First-principles data

## InGaZnO4 (amorphous), Ga atom (bonded to 4 O; 3.41 Å from the defect) at interstitial H (charge -1; as H on metal; nearest metals In at 1.9 Å, In at 2.0 Å, Ga at 3.2 Å, Ga at 3.3 Å and Ga at 3.4 Å)
HSE06 on r2SCAN geometries results
remark: such values missed their lab check; a learned potential made the glass; usually not the lowest form at this charge; includes a lasting rearrangement of the glass
⁷¹Ga C_Q: 23.7 MHz

## Ga2O3 (amorphous), Ga atom (bonded to 4 O; 3.66 Å from the defect) at an O vacancy holding one H (charge -1; as H on metal; the missing O was bonded to 3 Ga; nearest metals Ga at 1.5 Å, Ga at 1.7 Å, Ga at 2.2 Å, Ga at 2.9 Å and Ga at 3.4 Å)
HSE06 on r2SCAN geometries results
remark: such values missed their lab check; a learned potential made the glass; metals trap two of the electrons, and in HSE06 such forms are almost never as stable as charge +1; includes a lasting rearrangement of the glass
⁷¹Ga C_Q: -11.8 MHz

## amorphous In-Ga-Zn oxide (In:Ga:Zn = 1:3:2), Ga atom (bonded to 4 O at 1.81 to 1.89 Å), defect-free, quenched sample 5
DFT (r2SCAN) results
remark: such values missed their lab check; a learned potential made the glass
⁷¹Ga C_Q: 21.0 MHz
η (EFG): 0.41

## amorphous In-Ga-O with In:Ga = 1:1, Ga atom (bonded to 4 O; 3.08 Å from the defect) at an O vacancy (charge 0; the missing O was bonded to 1 In and 2 Ga; nearest metals Ga at 1.6 Å, In at 2.2 Å, Ga at 3.1 Å, Ga at 3.7 Å and In at 3.8 Å)
HSE06 on r2SCAN geometries results
remark: such values missed their lab check; a learned potential made the glass
⁷¹Ga C_Q: 28.4 MHz